Computed values

| crystal | symmetry | system | method | remark | substitutional energy [eV] |
|---|---|---|---|---|---|
| KNaRu2O6 | C2/c | Cs substituting for K, 1 in 4 | PET-OMat-S (machine-learned potential) | not the ground state | 0.2 |
| Se1 Te2 | R3m, no. 160 | antimony on the selenium site (SbSe), 1 out of 16 | rev-vdW-DF2 | doubtful: it includes the strain energy of another functional's geometry | 0.8 |